First-principles data

crystal	space group	case	theory	remark	result
monoclinic hafnia	P21/c	interstitial carbon (C_i), net magnetization 1 μB (q = -3), 0 μB (q = -4), metastable geometry for q = -4	HSE	one charge is never the lowest (negative U); the same atoms are lower as another defect; such values missed their lab check	ΔE_rel at q = -3, initial geometry q = -4 1.56 eV; Huang–Rhys factor on the q = -3 potential energy surface, starting from the q = -4 structure 80; ħΩ (charge -3, -3/-4 configuration coordinate) 17 meV; ΔE_rel at q = -4, initial geometry q = -3 1.32 eV; Huang–Rhys factor on the q = -4 potential energy surface, starting from the q = -3 structure 70; ħΩ (charge -4, -3/-4 configuration coordinate) 15 meV
the gas-phase reaction Sc(NiPr2)3 → ScH(NiPr2)2 + iPrN=CMe2	-	-	transition-state theory on ωB97M-V//PBE0-D3(BJ)	not checked against measurements; the saddle lies below the separated products	lg(k∞/s⁻¹) at T = 200 °C 2.6; lg(k∞/s⁻¹) at T = 300 °C 5.3; lg(k∞/s⁻¹) at T = 400 °C 6.5
beta-silicon nitride	-	N vacancy, N(6h) site, q = +1, phonon-electron scattering neglected, defect concentration 1×10²⁰ cm⁻³	HSE06 (partly with r2SCAN force constants) + T-matrix and Boltzmann transport	the same calculation in r2SCAN missed its lab check on dopants that give free carriers; the defect's scattering is probably a little low; this method makes the pure crystal's conductivity far too high; a lower structure may have been missed; this charge state may not be the stable one	κ_lat perpendicular to c at 300 K 65.6 W/mK; phonon thermal conductivity parallel to the c-axis at T = 300 K 119 W/mK
OH-terminated amorphous SiO2 (4.1 OH nm⁻²)	-	reaction O-H* + RuCpEt(CO)2 → O-RuEt(CO)2* + CpH (RuCpEt(CO)2 = dicarbonyl(cyclopentadienyl)(ethyl)ruthenium) at a full inhibitor layer of (dimethylamino)trimethylsilane (bound by SiMe3(NMe2) + H* → SiC3H9* + C2H7N; 2.8 per nm²), less one molecule per cell,, cell footprint 1.45 nm², gas pressure set to 10 Pa	transition-state theory on r2SCAN+rVV10	not checked against measurements; one patch of a glass that a learned potential made; the slab has a lower form; with estimated vibrations	lg(k_des/s⁻¹) for gaseous product desorption, T = 250 °C 7.9; log10 of the reaction probability at 250 °C -16.3
gaseous Sn(iPr)(NMe2)3	-	name: tris(dimethylamido)(isopropyl)tin	ωB97M-V without VV10//ωB97X-D3(BJ)	-	μ 1.17 D
the gas-phase protolysis Ru(dmpd)2 + HCOOH → Ru(HCOO)(dmpd) + Hdmpd	-	Hdmpd: 2,4-dimethyl-1,3-pentadiene, dmpd: 2,4-dimethylpentadienyl	ωB97M-V//ωB97X-D3(BJ)	-	Eckart transmission coefficient for the highest-energy transition state at 100 °C 1; Eckart transmission coefficient for the highest-energy transition state at 200 °C 1; Eckart transmission coefficient for the highest-energy transition state at 300 °C 1; Eckart transmission coefficient for the highest-energy transition state at 400 °C 1
Rh	Fm-3m	free-standing 0.22 nm thick (111) film, 1 atomic layer	PBEsol on rescaled r2SCAN geometries	this method missed its lab check on elements' work functions	work function 5.75 eV
amorphous oxide of In and Zn in the atomic ratio 1:5	-	O atom (neighbours Zn at 1.89 Å (which has 4 O), Zn at 2.03 Å (4 O), Zn at 2.10 Å (5 O), Zn at 2.10 Å (4 O); 2.77 Å from the defect) at interstitial H (charge 0; as H on metal; nearest metals Zn at 1.7 Å, Zn at 1.7 Å, Zn at 2.5 Å, Zn at 2.9 Å and Zn at 3.0 Å)	HSE06 on r2SCAN geometries	a learned potential made the glass; the structure isn't a minimum in HSE06; this form is never the stable one in HSE06	s-orbital spin population in the atom's PAW sphere 0.004 electrons; p-orbital spin population in the atom's PAW sphere 0.152 electrons
gas-phase insertion Pt(MeCp)(CH3)3 + SiCl2 → Pt(SiCl2CH3)(MeCp)(CH3)2	-	-	ωB97X-D3(BJ)	-	Hirshfeld charge at the Pt center of the product 0.40 e; Hirshfeld charge at the Si center of the product 0.24 e
anatase cell of 8 TiO2 units with 1 of its titanium atoms replaced by hafnium	-	(101) film at -2% biaxial strain, space group Cm, the ideal anatase cell's axes	GGA-PBEsol	the same calculation in r2SCAN+rVV10 missed its lab check; the cell is polar, so this may be a frozen ferroelectric's response; r2SCAN+rVV10 missed a lab check of how strain shifts anatase's soft mode	soft-mode frequency (E ∥ a) 103 cm^-1; soft phonon frequency for polarization along b 132 cm^-1; wavenumber of the soft transverse optical phonon polarised along c 301 cm^-1; soft-mode dielectric strength normalised to the sum over all polar phonons (E ∥ a) 0.11; proportion of the ionic dielectric response along b arising from the soft phonon 0.14; relative weight of the soft mode in the phonon part of the permittivity (E ∥ c) 0.29
dipolar dissociation (DD) channel e⁻ + ZrCl2(OH)2 → [OH]⁻ + [ZrCl2(OH)]⁺ + e⁻ (gas phase)	-	-	PBE0-D3(BJ)//ωB97X-D3(BJ)	not checked against measurements	reaction threshold energy from thermochemistry at 0 K 11.03 eV
Br2-induced oxidation in water of the Ge–Te linkage in a GeH2(OH)–TeGeH3 cluster representing GeTe	-	extra explicit H2O: 3, etchant: 1 mol/L, reaction type: multistep oxidation	B3LYP-D4/C-PCM	this method missed its lab check; rough, as its top isn't a saddle	free-energy increase ΔG at 25 °C between the two states identified by ωB97M-V as setting the barrier 20.8 kJ mol⁻¹
3C-silicon carbide	-	gallium-on-carbon substitution (Ga_C), 1×10²⁰ cm⁻³ of defects in the -1 charge state, neglecting phonon-carrier scattering	PBEsol (partly with r2SCAN force constants) + T-matrix and Boltzmann transport	the same calculation in r2SCAN missed its lab check on dopants that give free carriers; the defect's scattering is probably a little low; may not be converged in the phonon mesh	lattice thermal conductivity at 300 K with defect scattering from force-constant changes only 266 W/mK
gas-phase reaction BH2Ph → BH2 + Ph	-	-	r2SCAN-D4//PBE0-D3(BJ)	not checked against measurements	BDE at 298 K 473.9 kJ mol⁻¹
the reaction Mo(OH)Cl3* → MoCl3* + OH* on Mo(110)	-	-	harmonic transition-state theory on r2SCAN+rVV10//rev-vdW-DF2	the same calculation in rev-vdW-DF2 missed its lab check on barriers; the path may rise further; only an estimate, as no saddle converged; further bonds break past the saddle	log10(k1/s⁻¹), forward step, T = 200 °C 8.7; log10(k1/s⁻¹), forward step, T = 300 °C 9.4; log10(k1/s⁻¹), forward step, T = 400 °C 9.8; log10(k_rev/s⁻¹) at 300 °C, per site at unit coverages 12.9
the gas-phase ion-pair formation e⁻ + Rh(OH) → Rh⁺ + OH⁻ + e⁻	-	-	PBE0-D3(BJ)//ωB97X-D3(BJ)	not checked against measurements; an atom's spin-orbit lowering may be too small	reaction threshold energy from thermochemistry at 0 K 8.86 eV
rutile TiO2	-	(110) film at +0.5% biaxial strain, space group Imma, the ideal rutile cell's axes a ≤ b, single domain at 0 K and fixed strain	r2SCAN+rVV10 with PBEsol's Born charges and ε∞	this method missed its lab check; its symmetry isn't settled; undoped rutile TiO2 comes out much too soft	cross-plane relative permittivity εr from the D–E chord between ±1 MV/cm 171; P_ind normal to the film (E = 1 MV/cm) 15.06 μC/cm2; ESD (1 MV/cm, field normal to film) 6.69 J/cm³
gallium antimonide	-	interstitial aluminum (Al_i), Δμi = 0 for all elements, relative to the elemental phases	rev-vdW-DF2 with HSE06 band edges	an unsure finite-size correction; a lower state may be missing; not checked against measurements	formation energy (EF = Eg/2) 1.96 eV; preferred defect charge q with the electron chemical potential at mid-gap 1 e
Mg on free-standing graphene with an O_4 divacancy (O substituting rim carbons)	-	adsorption site, 70-atom periodic sheet	r2SCAN+rVV10	-	WF, atom side 3.90 eV
atomic Cl adlayer on Al-terminated Al3Ti(110)	-	surface cell area 1.4 nm²	optB88-vdW//rev-vdW-DF2	not checked against measurements; the surface itself rearranges; may be far too high, as forms that rebuild the surface were set aside	average formation energy per adsorbate with respect to Cl2 gas, 10.0 adsorbates/nm² -2.23 eV; average formation energy per adsorbate with respect to Cl2 gas, 11.4 adsorbates/nm² -2.12 eV; average formation energy per adsorbate with respect to Cl2 gas, 12.9 adsorbates/nm² -2.00 eV
H-terminated GaN(0001)-(2×2) with N adatoms	-	reaction CH3(g) + H* → CH4(g) (abstraction by a radical) at a surface N adatom, 1.05 nm² surface cell	transition-state theory on rev-vdW-DF2//r2SCAN+rVV10	r2SCAN+rVV10 missed its lab check on barriers; a higher saddle may lie on the way; an electron probably moves on adsorption; the barrier may be largely the molecule's release from another site; the surface has already gained unpaired spins	base-10 logarithm of the rate constant (s⁻¹) at 700 °C, with the adsorbed state as the initial state 8.6; base-10 logarithm of the rate constant (s⁻¹) at 900 °C, with the adsorbed state as the initial state 9.5; base-10 logarithm of the rate constant (s⁻¹) at 1100 °C, with the adsorbed state as the initial state 10.1
interstitial H in amorphous Ga-Zn-O with an Ga/Zn atomic ratio of 5/1	-	Δμ = 0 relative to ½H2, EF = CBM, sample 3 with 174 atoms	HSE06 (relaxed in HSE06)	a learned potential made the glass; not checked against measurements; includes a lasting rearrangement of the glass	lowest formation energy over all sites for a hydroxyl next to two trapped electrons at charge -1 0.17 eV
three-coordinate Si site (bonded to 2 Si and 1 O) close to the interface in the Si(001)/nitrided SiO2 IL/HfO2 stack	-	0.4 Å deep in Si, interface 4, bottom Si(001)/SiO2 interface	HSE	one site in one model; this method failed its lab check	thermodynamic charge-state transition energy (+1/0) from the top of the silicon valence band 0.24 eV; thermodynamic charge-state transition energy (0/-1) from the top of the silicon valence band 1.09 eV
the gas-phase dissociation Nb(NEt2)2 → Nb(NEt2) + NEt2	-	-	ωB97M-V//ωB97X-D3(BJ)	not checked against measurements	D_0 3.67 eV
one Mo atom on free-standing monolayer 1H-MoSe2 with one Mo vacancy	-	-	HSE06+rVV10 on r2SCAN+rVV10 geometries	the same calculation in r2SCAN+rVV10 missed its lab check	E_bind at the most favourable binding site, free-atom reference, positive when bound 12.60 eV; transition-state energy for penetration relative to the free atom -4.60 eV; energy of the lowest-energy site referenced to the adatom on the pristine sheet -11.59 eV; saddle-point energy for permeation through the sheet, relative to an adatom on the pristine sheet -3.59 eV
5-layer stack of BN in Ab Ca Ab Ca Ab stacking	-	stacking notation starts at the bottom, capitals mark anions	DFT-LDA	not checked against measurements	change in average atomic-site electrostatic potential from layer 1 to layer 2 (numbered from the bottom up) -126.3 mV; change in average atomic-site electrostatic potential from layer 2 to layer 3 (numbered from the bottom up) 136.6 mV; change in average atomic-site electrostatic potential from layer 3 to layer 4 (numbered from the bottom up) -136.6 mV; change in average atomic-site electrostatic potential from layer 4 to layer 5 (numbered from the bottom up) 126.3 mV
SiF3 + I channel of gas-phase SiF3I dissociation	-	-	PBE0-D3(BJ)//ωB97X-D3(BJ)	not checked against measurements	D_0 3.34 eV
unsupported 5-cation-layer Hf0.5Zr0.5O2 (112) slab cleaved from the tetragonal P42/nmc phase	-	clean slab, Hf and Zr on alternating planes, indexed to a 3.6 × 3.6 × 5.2 Å bulk cell	one-shot HSE06 on r2SCAN+rVV10 orbitals and geometries	not checked against measurements	bulk energy of the parent phase with respect to monoclinic P21/c bulk 125.9 meV per cation
AlCl3F(ads) → AlCl2F(ads) + Cl(ads) on Al-terminated γ-TiAl(110)	-	-	harmonic transition-state theory on rev-vdW-DF2	this method missed its lab check on barriers	log10(k1/s⁻¹), forward step, T = 200 °C 12.3; log10(k1/s⁻¹), forward step, T = 300 °C 12.3; log10(k1/s⁻¹), forward step, T = 400 °C 12.3; log10(k_rev/s⁻¹) at 300 °C, per site at unit coverages 10.0
aqueous cleavage of the Si-O bond of Si(SiH3)3-OH (a cluster model of silicon) by HF with H3O⁺	-	1 M pre-complexed etchant, +3 explicit H2O, direct reaction, no adduct formed	ωB97M-V/SMD//B3LYP-D4	this method missed its lab check	electronic energy of the reactant complex relative to the isolated reactants -36.2 kJ mol⁻¹; electronic energy of the transition state relative to the separated reactants (Si-F forms, Si-O breaks and 3 H transfers) -12.9 kJ/mol; relative electronic energy of the product complex (separated reactants set to zero) -65.6 kJ mol⁻¹
non-crystalline In–Ga–Zn oxide with [In]:[Ga]:[Zn] = 2:1:1	-	O atom (bonded to 1 Ga and 2 Zn at 1.83 to 1.93 Å), melt-quench model no. 3, without defects	LAK on r2SCAN geometries	such values missed their lab check; a learned potential made the glass	¹⁷O quadrupole coupling constant (C_Q) 4.45 MHz
interstitial O2 in low-density a-InGaZnO4 (4.75 g/cm³)	-	site beside a cavity, triplet O2 when q = 0, no metal–O bond at either end	HSE	a learned potential made the glass; not checked against measurements, and a related check on crystals missed; one site in one model	(2−/0) defect level below the bottom of the conduction band -0.10 eV; (−/0) defect level below the bottom of the conduction band -0.01 eV; (2−/−) defect level below the bottom of the conduction band -0.20 eV